DFT results

r2SCAN gives Si diffusion along the coincidence-site-lattice interface between Ru(0001) and N-terminated TiN(111) (matched at 16:13 surface cells, rotated by 13.9°, TiN strained by 0.3% and 0.3%) (remark: this method missed its lab check; an idealized interface) a Si–V pair migration energy along [2-1-10] (Ru sites) of 2.22 eV and a Si–V pair migration energy along [01-10] (Ru sites) of 2.22 eV.